At the r2SCAN molecular dynamics level, one impact of a neutral 15 eV Ar atom on amorphous Al2O3 (bare surface) (impinging along the normal, 0.1 Å off the middle of the widest gap between top atoms, lateral distances 0.60 Å to O sitting 1.6 Å below the top and 1.78 Å to Al sitting 1.7 Å below the top, 0 K slab, depths referenced to the host's top atom (positive below, negative above)) (remark: one trajectory, not a mean; a learned potential made the glass) shows a substrate kinetic energy Ek at 110.6 fs of 5.25 eV, a substrate kinetic energy Ek at 131.6 fs of 4.85 eV, a substrate kinetic energy Ek at 149.6 fs of 5.15 eV, a substrate kinetic energy Ek at 167.6 fs of 5.49 eV, a substrate kinetic energy Ek at 185.6 fs of 5.69 eV and a substrate kinetic energy Ek at 227.6 fs of 4.93 eV.